{"formula": "Zr6CoSi2", "sg": "P-62m", "xc": "DFT-r2SCAN", "average net Bader charge per Zr atom [e]": 1.01, "average net Bader charge per Co atom [e]": -2.12, "average net Bader charge per Si atom [e]": -1.97}
{"formula": "monoclinic Na3Cr2US6", "sg": "No. 12", "xc": "DFT-r2SCAN", "average net Bader charge per Na atom [e]": 0.86, "average net Bader charge per Cr atom [e]": 1.36, "average net Bader charge per U atom [e]": 2.04, "average net Bader charge per S atom [e]": -1.22}